In the lab, SnO2 (P42/mnm) shows a bulk modulus of 212.3 GPa (rutile). At the r2SCAN meta-GGA level, tetragonal rutile SnO2 shows a bulk modulus of 208 GPa.
At the r2SCAN meta-GGA level, a (0001)-oriented surface of NaIrO2 (space group R-3m, #166) shows a work function of 1.90 eV.